Within r2SCAN+rVV10, the reaction SiH2Cl2 → SiH2Cl* + Cl* (dissociative adsorption) on bare Cu(110) surface (1.08 nm² slab cell) is found to have a Si-Cl distance at the transition state (a bond that the reaction breaks) of 2.41 Å and a lower bound on the transition state's imaginary frequency of 80 cm-1.